| compound | space group | case | functional | work function [eV] |
|---|---|---|---|---|
| Cu4Al3 | R-3m | (11-20) surface, 4.0 Å film | PBE | 4.13 |
| D03 AlCu3(110) slab | - | film 4.1 angstroms in thickness | LDA | 4.79 |
| InP | - | (110) film, about 10 Å thick | PW91 | 4.67 |
| monoclinic Pd-Ni compound Pd2Ni3(100) slab | C2/m | film 11.2 angstroms in thickness | PBE | 4.85 |